DFT results

compound, case, functional, remark, net Bader charge of the oxygen atom in the ground state [e], "final-state Bader charge of O, including the core-hole charge [e]"
hydroxylated SnO2(110) surface of rutile carrying 4.7 terminal plus 4.7 bridging OH per nm², "surface O atom (bonded to H and Sn, and to Zn of the adsorbate; 0.1 Å above the adsorbate-free surface's top heavy atom) beside the adsorbed product of the step O-H* + ZnEt2 → O-ZnEt* + C2H6, at a coverage of 0.78/nm²", r²SCAN on r²SCAN+rVV10 geometries, the product may have lower forms, -1.29, -0.82